Calculated properties

With HSE06 hybrid DFT, we obtain for a defect pair of a Zn-site vacancy and a Cu-on-Zn substitution (V_Zn–Cu_Zn) in wurtzite ZnO (space group P63mc, no. 186) (charge 0, spin 3/2, about C1 symmetry, nucleus: Zn with 4 O at 1.94 to 2.01 Å, 3.18 Å from the atom with the most spin) (remark: sensitive to the k-mesh; the isotropic part lacks core polarization) an a_iso(⁶⁷Zn) of -6.25 MHz and a ⁶⁷Zn dipolar hyperfine coupling T (A∥ = a_iso + 2T) of 0.81 MHz.
Calculations on a N-on-O substitution (N_O) in monoclinic InGaZnO4 (space group P2/m, no. 10) (Ga and Zn ordered in rows, charge 0, spin 1/2, on the O site with 2 Ga and 2 Zn at a mean 2.03 Å, about Cs symmetry, nucleus: Zn with 4 O at 1.95 to 1.99 Å, 2.5 Å from the atom with the most spin) with HSE06 hybrid DFT (remark: the isotropic part lacks core polarization) yield an a_iso(⁶⁷Zn) of -16.5 MHz and a ⁶⁷Zn dipolar hyperfine coupling T (A∥ = a_iso + 2T) of 2.48 MHz.